Crystal, Symmetry, Case, Functional, Remark, κ_lat at 300 K with the defects modeled as pure mass disorder [W m-1 K-1], κ_lat at 300 K with the defect modeled as a pure force-constant perturbation [W m-1 K-1]
3C-SiC, F-43m, "Li on Si's site, neutral, 3 unpaired electrons, 1e20 defects/cm³", PBEsol (partly with r²SCAN force constants) + T-matrix and Boltzmann transport, "the same calculation in r2SCAN missed its lab check; leaves out scattering by the defect's spin or reorientation; may not be converged in the phonon mesh; the change in the bonds probably reaches beyond the atoms calculated; from a small supercell, whose images affect the defect strongly", 389, 195